First-principles data

Crystal, Symmetry, Case, Functional, Remark, Result
PtNiSi, P3m1, +3.6% uniaxial strain along [1-100], N12, doubtful: it relaxed to a cell whose proportions differ from the given one's by over 8%, "density of states within about 0.2 eV of the Fermi level 0.464 states/eV per atom; energy relative to the unstrained cell 4.555 meV/atom; uniaxial stress, positive in tension 2.937 GPa"
Sc3SeS, P2/m, -, r2SCAN meta-GGA, -, density of states within about 0.2 eV of the Fermi level 0.759 states/eV per atom
NbC, Pm-3m, -, DFT (PBEsol), -, density of states within about 0.2 eV of the Fermi level 1.036 states/eV per atom
Sc6RhP2, P-62m, -, r2SCAN meta-GGA, -, density of states within about 0.2 eV of the Fermi level 1.262 states/eV per atom